First-principles data

* GaSb (F-43m) with Si replacing 3.12% of the Ga atoms (5.5×10²⁰ cm⁻³), periodic impurity array (q = 0), undoped r2SCAN+rVV10 latt. params., w/o SOC: TASK on r2SCAN geometries (remark: the same calculation in HSE06 missed its lab check) rise of the absorption edge (undoped host with as many electrons in rigid bands) 0.606 eV, optical effective mass (undoped host with as many electrons in rigid bands) 0.176 m_e, unscreened plasma energy (undoped host with as many electrons in rigid bands) 2.08 eV
* InN (P63mc) with Te on 2.78% of the N sites (8.9×10²⁰ cm⁻³), periodic array of neutral dopants, at the undoped r2SCAN lattice, no spin-orbit coupling: TASK on r2SCAN geometries (remark: the same calculation in HSE06 missed its lab check) rise of the absorption edge (undoped host with as many electrons in rigid bands) 1.693 eV, optical effective mass (undoped host with as many electrons in rigid bands) 0.390 m_e, unscreened plasma energy (undoped host with as many electrons in rigid bands) 1.77 eV
* InN (P63mc) with S on 1.39% of the N sites (4.5×10²⁰ cm⁻³), periodic array of neutral dopants, at the undoped r2SCAN lattice, no spin-orbit coupling: LAK on r2SCAN geometries (remark: the same calculation in HSE06 missed its lab check) rise of the absorption edge (undoped host with as many electrons in rigid bands) 1.280 eV, optical effective mass (undoped host with as many electrons in rigid bands) 0.325 m_e, unscreened plasma energy (undoped host with as many electrons in rigid bands) 1.37 eV